Simulation summary

At the r2SCAN on HSE06 geometries level, P_Si in alpha-quartz silicon dioxide [P3221, trigonal] (charge 0, spin 1/2, about C2 symmetry, nucleus: Si with 4 O at 1.61 to 1.62 Å, 3.02 Å from the atom with the most spin, mean of 2 alike) (remark: this charge is never the stable one) shows a local spin population from Voronoi analysis of 0.004 electrons. According to a mean-field microkinetic model on optB88-vdW//rev-vdW-DF2 (worse than guessing on published processes), Ru growth on Ru(0001) by thermal ALD with alternating pulses of Ru(acac)2(CO)2 and B2H6 (doses: 10 Pa for 2 s then 100 Pa for 10 s, with 5 s purges, acac: acetylacetonate) (remark: this model missed its lab check; the model has no sink for the precursor's carbon, so any that stays limits growth; no growth of Ru, with solid B13C2 favoured; that may be false, as this functional puts deposition too far uphill) has a net areal density of Ru atoms added per cycle at 100 °C of 0.00 atoms/nm². According to r2SCAN-D4//ωB97X-D3(BJ), the gas-phase oxidative addition of H2 to Pt(CH3)2(CO) to form PtH2(CH3)2(CO) (remark: the same calculation in ωB97M-V missed its lab check on transition metals' reaction enthalpies; a species has a lower, rearranged form; strong spin-orbit coupling is left out; a species is a high-lying triplet, not what would really form) has an enthalpy change of the reaction at 298 K of 156.0 kJ/mol. At the r2SCAN+rVV10 level, CoCp2 adsorbed on 4H-SiC(0001), with one OH on each top Si atom (coverage 1.02 per nm², intact) (remark: the gap nearly closes, so it's sensitive to the cell and method; an idealized termination) shows a net atoms-in-molecules (Bader) charge on the adsorbate of 0.02 e, a ΔE_vac on adsorption of -0.07 eV and an unsigned net spin moment of the adsorbate by Hirshfeld population analysis of 0.99 μB. At the rev-vdW-DF2 level, the reaction Hf(N(CH3)2)(NH3)* → Hf(N(CH3)2)(NH2)* + H* on Hf/N-terminated HfN(100) (remark: this method puts whole depositions too far uphill; the program warned about an electronic state) shows a reaction energy at infinite separation of the adsorbed species of -1.74 eV. At the LAK on r2SCAN geometries level, an O atom (neighbours Ga at 1.92 Å (which has 4 O), Zn at 1.98 Å (4 O), Zn at 2.04 Å (4 O), In at 2.24 Å (4 O); 3.11 Å from the defect) at an O vacancy (charge +1; the missing O was bonded to 1 In, 1 Ga and 1 Zn; nearest metals In at 2.3 Å, Zn at 2.6 Å, Zn at 2.8 Å, Ga at 2.9 Å and In at 3.1 Å) in amorphous InGaZnO4 of low density (5.24 g/cm³) (remark: a learned potential made the glass; it may ionize in a larger cell; this form is never the stable one in HSE06) shows a local s spin magnetization inside the PAW sphere of 0.013 electrons and a p spin population ρp inside the atom's PAW sphere of 0.053 electrons. At the r2SCAN level, 3C-SiC (F-43m) with Te on 3.7% of the Si sites (1.8×10²¹ cm⁻³) (periodic array of neutral dopants, at the undoped r2SCAN lattice, site symmetry -43m, no spin-orbit coupling) (remark: the same calculation in HSE06 missed its lab check; another form is close in energy, and other methods may prefer it; the Fermi level is uncertain) shows a Fermi level relative to the valence band maximum of 2.605 eV. According to LC-ωPBE-D3(BJ)/SMD//B3LYP-D4, the aqueous cleavage of the Ge-Ge bond of GeH3-GeH3 (a cluster model of germanium) by HF2⁻ (with 3 extra water molecules treated explicitly, 1 mol L⁻¹ etchant, direct pathway involving no adduct) (remark: this method missed its lab check; in ωB97M-V/SMD it lies below a neighboring minimum, so is no barrier from that side) has a ΔG‡(TS2, H transfer) measured from the separated reactants at 25 °C of 152.5 kJ/mol. At the rev-vdW-DF2 level, gaseous GaC10H22N, the monomer of Ga2(tBu)4(C2H4N)2 (C2H4N has SMILES [CH-]=NC) (from the crystal with space group P21/c, 2 formula units per primitive cell) shows a permanent electric dipole moment (μ) of 1.14 D. At the r2SCAN with half a core hole level, an O atom (neighbours Zn at 1.86 Å (which has 3 O), In at 2.19 Å (5 O), In at 2.28 Å (5 O), In at 2.47 Å (6 O); 3.86 Å from the defect) at an O vacancy (charge 0; the missing O was bonded to 3 In and 1 Ga; nearest metals In at 1.5 Å, In at 1.9 Å, Ga at 2.4 Å, In at 2.8 Å and Zn at 3.2 Å) in amorphous In-Ga-Zn-O (In:Ga:Zn = 2:1:1) (remark: such values missed their lab check; a learned potential made the glass; includes a lasting rearrangement of the glass) shows a ΔE_onset (O K-edge XAS, relative to the same atom without the defect) of 0.11 eV and an E_centroid(with defect) − E_centroid(without defect) for the same atom's O K-edge absorption of -0.64 eV. At the PBEsol on rescaled r2SCAN geometries level, one F atom captured by the Co monovacancy in cobalt monosilicide [P213, cubic] (F adjacent to 1 Si, relative to the defect-free crystal and gas-phase F2, pure Co as reservoir for the removed Co) (remark: not checked against measurements) shows an energy of solution ΔE_sol (ZPE not included) of 1.51 eV and a heat of solution with the ZPE correction calculated in r2SCAN of 1.53 eV. At the LDA level, a 5-layer stack of MoS2 in AbA CaC AbA BcB CbC stacking (stacking listed bottom to top, anions in uppercase) (remark: not checked against measurements) shows a VB edge position relative to E_vac on the upper side of -5.480 eV and a CBM energy referenced to the top-surface vacuum level of -4.693 eV. According to RPBE//rev-vdW-DF2, the reaction Mo((CH3)3CN)2(N(CH3)2)2* + O* → Mo(CH3C(CH2)(CH3)N)((CH3)3CN)(N(CH3)2)2* + OH* on Mo(321) has an activation barrier from reactants adsorbed at infinite separation of 2.38 eV. At the r2SCAN+rVV10 level, a vacuum-separated Hf0.5Zr0.5O2 (112) slab containing 8 cation planes and constructed from the tetragonal structure (space group P42/nmc) (Miller indices referred to a 3.6 × 3.6 × 5.2 Å cell, alternating Hf and Zr planes, 2 H2O adsorbed per 37 Å² cell on each surface) (remark: this method missed its lab check; it may have no barrier to the lower form; only metastable) shows a surface formation energy (mean of both faces, relative to the crystal and free H2O at 0 K) of 0.3 J/m^2. According to LAK on r2SCAN geometries, an O atom (bonded to 2 In and 1 Ga; 3.83 Å from the defect) at interstitial H (charge -1; as H on metal; nearest metals In at 1.9 Å, In at 2.3 Å, In at 2.9 Å, Ga at 3.1 Å and Ga at 3.4 Å) in amorphous In-Ga-Zn-O (In:Ga:Zn = 10:1:1) (remark: such values missed their lab check; a learned potential made the glass; usually not the lowest form at this charge) has a ¹⁷O C_Q of 5.44 MHz. At the r2SCAN+rVV10 level, few-layer WSe2 (5 layers, stacked AbA CaC AbA CaC AbA) (stacking listed bottom to top, anions in uppercase) shows an interlayer distance between the facing atomic planes of layers 1 and 2 from the bottom of 3.279 Å, an interlayer distance between the facing atomic planes of layers 2 and 3 from the bottom of 3.270 Å, an interlayer distance between the facing atomic planes of layers 3 and 4 from the bottom of 3.270 Å and an interlayer distance between the facing atomic planes of layers 4 and 5 from the bottom of 3.279 Å. At the r2SCAN+rVV10 level, a 4-atom Ni cluster adsorbed on Si(111) whose top Si atoms each carry one CH3 (most stable configuration found, no reaction with the surface) (remark: this method missed its lab check; may include a change of the surface itself; an atom lies within the surface; the flat form isn't level) shows a per-atom energy with the bulk metal as zero of 0.90 eV, an energy released per atom on forming the adsorbed cluster from free gas-phase atoms (positive if exothermic) of 3.95 eV and a splitting energy into 2-atom + 2-atom adsorbed clusters of 2.59 eV. At the rev-vdW-DF2 on r2SCAN+rVV10 geometries level, one Pb atom on free-standing pristine monolayer 1T-SnS2 (remark: not checked against measurements; may not be converged; the highest hop lies on one face, not in the crossing) shows a through-sheet diffusion barrier from where the atom lands of 1.84 eV. According to HSE06-D3(BJ)//r2SCAN+rVV10, the reaction SiH2(g) → SiH2* (addition to dangling bonds; the Si atom bridges the two sites) at neighbouring atoms of two dimers in one row (bare Ge and bare Ge) on clean Si(001)-(2×1) surface (2.36 nm² simulation cell) (remark: not checked against measurements; a state with two lone dangling bonds may have a lower, spin-polarized form; a structure isn't fully relaxed) has an energy of the product relative to the separated reactants of -3.20 eV. According to transition-state theory on ωB97M-V//r2SCAN+rVV10, the reaction O-H* + Ru(EtCp)(NC4H4) → O-Ru(EtCp)* + pyrrole (Ru(EtCp)(NC4H4) = (ethylcyclopentadienyl)(pyrrolyl)ruthenium) on β-phase Si3N4(0001) covered by 6.0 OH and 6.0 NH per nm² (1.50 nm² slab cell, gas phase at 10 Pa) (remark: not checked against measurements; the slab has a lower form) has an Arrhenius desorption energy E_des of the gaseous product, T = 250 °C of 1.04 eV and a decadic logarithm of the rate constant for release of the gaseous product from the surface in s⁻¹ at 250 °C of 7.7. According to ωB97X-D3(BJ), the abstraction NiCl2(g) + SiH3(g) → NiCl(g) + SiH3Cl(g) has a length of the reacting Ni–Cl bond in the first reactant of 2.07 Å, a BO_Mayer(Ni–Cl) of the reacting bond in reactant 1 of 1.15 and a Ni partial charge in the first reactant (Hirshfeld scheme) of 0.41 e. At the CCSD(T)//ωB97X-D3(BJ) level, the Ni⁺ + O2CH⁻ ion-pair channel in electron collisions with gas-phase Ni(O2CH) (remark: not checked against measurements) shows a thermochemical threshold at 0 K of 8.43 eV. According to r2SCAN+rVV10//rev-vdW-DF2, CH3CH(CH2)CH3 adsorbed on Al-terminated γ-TiAl(110) (remark: the same calculation in rev-vdW-DF2 missed its lab check; the slab's lower magnetic state isn't used) has a reaction energy of formation from gaseous CH4 and gaseous H2 of 2.71 eV. At the r2SCAN-D4/SMD//B3LYP-D4 level, the aqueous cleavage of the Ga-O bond of Ga(OH)2(H2O)-OGa(OH)2(H2O) (a cluster model of Ga2O3) by HBr (3 further explicit waters, etchant at 1 mol/L, its parts already together, a path on which the metal first binds the new group) (remark: this method missed its lab check; the change with temperature is unreliable; the metal has fewer neighbors than in many solids, so may react far more easily than its film; the metal may hold too few waters; ωB97M-V's barriers on metals are below measured ones; forms with a further bridge, which can be much lower, were left out) shows a lg(k/s⁻¹) per bond from Eyring theory at 80 °C and c(preassociated etchant) = 1 mol/L of 7.5.